Sr4Zr3O10 (space group I4/mmm, no. 139) was studied in PBEsol, where its mean atomic volume equals 14.6 A^3/atom.